With PBEsol, we obtain for the (100) surface plane of MgCd4S5 (space group I-4m2, No. 119) (thickness t = 6.2 Å) an electron affinity of 4.00 eV.

With mBEEF, we obtain for In replacing Mg (In_Mg) (10-fold site) in Mg4PtSn (space group R-3m, No. 166) (with 3.57% indium) (remark: doubtful: the k-mesh, or the interpolation on it, may be too coarse) a density of states within about 0.4 eV of the Fermi level of 0.365 states/eV per atom.

With rev-vdW-DF2, we obtain for WV3Se8 (space group Cm, No. 8) a lattice constant a of 12.63 Å, a lattice constant b of 3.318 Å, a lattice constant c of 11.52 Å, a density of 6.739 g/cm³, a mean distance to the nearest neighbour of 2.487 Å and a β of the conventional cell of 98.72 °.

With r2SCAN, we obtain for Ni3Au2CuSn6 (space group P-3m1, No. 164) a volume of 18.9 Å³ per atom.